Computed values

formula	space group	case	method	remark	frequency of the lowest Γ-point optical mode (negative values denote imaginary frequencies) [cm⁻¹]
RuVO4	Cmmm	-	SevenNet-0 (machine-learned potential)	doubtful: it relaxed to a cell whose proportions differ from the given one's by over 8%	75.50
Al2NP	R3m	+1.6% strain along [1-100], no Poisson relaxation	r2SCAN+D3(BJ)-ATM	-	161.9